Calculated properties

Mg2InN (#166) by PET-OMat-S (machine-learned potential) → elastic constant C44 9.46 GPa, Poisson's ratio (Hill average) 0.292, longitudinal speed of sound in a polycrystal 4.912 km/s, transverse speed of sound in a polycrystal 2.663 km/s, elastic Debye temperature 342.1 K